We ran DFT-r2SCAN on a Zn atom (bonded to 3 O; to 4 O without the defect; 2.25 Å from the defect) at interstitial H (charge -1; as a hydroxyl; nearest metals Zn at 2.2 Å, Zn at 2.3 Å, Zn at 2.4 Å, Zn at 2.6 Å and In at 2.8 Å) in In-Zn-O in the amorphous phase (In:Zn at. ratio 1:3) (remark: such values missed their lab check; a learned potential made the glass; it may ionize in a larger cell; metals trap two of the electrons, and in HSE06 such forms are almost never as stable as charge +1) and found that its quadrupole coupling C_Q of ⁶⁷Zn is 27.5 MHz and its field-gradient asymmetry η is 0.39. When the reaction [C6H6N]* + Hf(NMe2)4 → NMe2* + [C6H6N]Hf(NMe2)3* (Hf(NMe2)4 = tetrakis(dimethylamido)hafnium) at a full inhibitor layer of aniline (bound by aniline + OH* → C6H6N* + H2O; 2.3 per nm²) on hydroxylated monoclinic ZrO2(-111), with 4.5 bridging OH per nm² (1.33 nm² cell, gas at 10 Pa) is calculated with transition-state theory on optB88-vdW//r2SCAN+rVV10 (remark: not checked against measurements; from a constrained structure, not a true saddle; in the adsorbed product the ligand only bridges to the surface; the product can fall back, so it assumes a further step that takes 1 s; the top may be a constrained point on the way into the layer; with estimated vibrations), the log10 of the net rate per site in s⁻¹, ignoring competing reactions (150 °C) is -11.8, the log10 of the net rate per site in s⁻¹, ignoring competing reactions (250 °C) is -13.6 and the log10 of the net rate per site in s⁻¹, ignoring competing reactions (350 °C) is -14.8. When a Zn atom (bonded to 5 O; to 6 O without the defect; 2.48 Å from the defect) at interstitial H (charge +1; as a hydroxyl; nearest metals Zn at 2.5 Å, In at 2.7 Å, In at 2.7 Å, In at 2.7 Å and Zn at 2.9 Å) in amorphous phase of In-Ga-Zn-O with 2:1:3 cation stoichiometry is calculated with DFT-r2SCAN (remark: not checked against measurements; a learned potential made the glass; includes a lasting rearrangement of the glass; without the cell's charged background, about 0.2 eV higher per unit of positive charge; with the core hole its sign may differ), the initial-state Zn 1s binding-energy shift (relative to its element's mean in the defect-free film) is -0.34 eV and the initial-state Zn 1s binding-energy shift (relative to the same atom without the defect) is 0.13 eV. When an O atom (bonded to 3 In and 1 Zn; 2.54 Å from the defect) at an O vacancy holding two H (charge +2; as one H on metal and a hydroxyl; the missing O was bonded to 2 In, 1 Ga and 1 Zn; nearest metals Ga at 2.0 Å, In at 2.2 Å, Zn at 2.5 Å, In at 2.5 Å and Zn at 3.2 Å) in am-InGaZnO4 is calculated with LAK on r2SCAN geometries (remark: such values missed their lab check; a learned potential made the glass), the quadrupole coupling C_Q of ¹⁷O is -1.94 MHz. We ran ωB97M-V/SMD//B3LYP-D4 with no outer waters on aqueous-phase [WO2(C2H3O2)(OH)2(H2O)]− (distorted octahedral, singlet, ligand bound by 1 carboxyl O; ligand, in any protonation state: acetate) and found that its Wiberg bond order from W to the ligand's carboxyl O is 0.30, its lowest Wiberg bond order from W to oxo is 1.61, its highest Wiberg bond order from W to oxo is 1.62, its lowest Wiberg bond order from W to hydroxide is 0.72, its highest Wiberg bond order from W to hydroxide is 0.73 and its Wiberg bond order from W to water is 0.21. We ran r2SCAN with HSE06 band edges on Ru on Al's site in ScAl7N8 (Cm) (an ordered alloy, on the 2a site with 4 N neighbours at a mean 1.91 Å, with the pure elements as reservoirs) (remark: not checked against measurements) and found that its formation energy with Fermi level in mid gap is 6.08 eV and its most stable charge with Fermi level in mid gap is 1 e. We ran RPBE//rev-vdW-DF2 on the reaction Rh(C2H4)2(Cp)* → Rh(cyclo[CCHCHCHCH])(C2H4)2* + H* on Rh(111) precovered with 3.8 NH per nm² (periodic surface cell of 1.57 square nanometres) and found that its energy of the transition state less that on the clean surface, both relative to the gas is 0.47 eV. We ran r2SCAN+rVV10 on a free-standing (001) film of 6 cation layers cut from tetragonal (P42/nmc) HfO2 (indexed on a 3.6 × 3.6 × 5.2 Å cell, bare) (remark: the same calculation in HSE06 missed its lab check; the k-mesh can miss a band edge) and found that its ionisation energy (from the bulk band edge, mean of both faces) is 8.31 eV. We ran DFT-PBEsol on W_{i} in beta-silicon carbide (at the energy minimum of the migration path) (remark: not checked against measurements) and found that its lowest principal value of the elastic dipole (positive if it expands the crystal) (charge +1, Fermi level at the valence band top) is 19.6 eV, its middle principal value of the elastic dipole (positive if it expands the crystal) (charge +1, Fermi level at the valence band top) is 33.8 eV and its highest principal value of the elastic dipole (positive if it expands the crystal) (charge +1, Fermi level at the valence band top) is 33.8 eV. We ran DFT-r2SCAN on an extra Al atom in amorphous SiOₓ with x = 1.75 (charge +1, mean over cells) (remark: not checked against measurements; the glass is a bond-switching model) and found that its barrier to migrate 10 Å from its lowest site is 2.20 eV. When CH2 adsorbed on Pt(111) is calculated with optB88-vdW//rev-vdW-DF2 (remark: the same calculation in rev-vdW-DF2 missed its lab check), the formation energy (against CH4(g) and H2(g)) is 0.77 eV. We ran r2SCAN-D4//ωB97X-D3(BJ) on the gas-phase EI fragmentation pathway GeH2F2 + e⁻ → GeHF2 + H⁺ + 2e⁻ (remark: not checked against measurements) and found that its thermochemical threshold energy at 0 K is 16.99 eV. When a surface O atom (bonded to 2 H and 2 La; donating an H bond to O, donating an H bond to S; 0.1 Å above the adsorbate-free surface's top heavy atom) beside reacted EtSH (split into C2H5S (on La) and H (on O)) on hydroxylated (0001) surface of hexagonal La2O3 with 10.0 OH groups per nm² (adsorption density 0.83 nm⁻²) is calculated with r2SCAN ΔSCF on r2SCAN+rVV10 geometries (remark: its lab check passed, but had no case like this; one of several forms of this termination; the surface is metastable, as it has a lower form; other products may be lower; a little less sure, as it converged slowly), the core-level O 1s binding energy (from the vacuum level of the adsorbate-free surface, calibrated to one measured line) is 535.98 eV. When a W atom (in F5W; bonded to 5 F, and to O of the surface) of the adsorbed product of the step O-H* + WF6 → O-WF5* + HF on hydroxylated α-Al2O3(0001) slab carrying 15.3 bridging OH groups per square nanometer of surface (adsorption density 0.73 nm⁻²) is calculated with r2SCAN on r2SCAN+rVV10 geometries (remark: the product may have lower forms), the Bader charge of W (ground state) is 3.32 e. We ran ωB97M(2)//PBE0-D3(BJ) on the gas-phase reaction Zr(SH)4 → Zr(SH)3 + SH (remark: not checked against measurements) and found that its bond dissociation enthalpy at 298 K is 372.9 kJ/mol. When the triply charged cation [Ru(H2O)6]³⁺ in water (octahedral, one unpaired electron) is calculated with ωB97M-V/SMD//B3LYP-D4 with no outer waters, the intrinsic atomic orbital charge on Ru is 1.47 e, the mean intrinsic atomic orbital charge per water ligand is 0.26 e, the intrinsic atomic orbital charge on the most positive H is 0.459 e and the spin population on Ru is 0.92.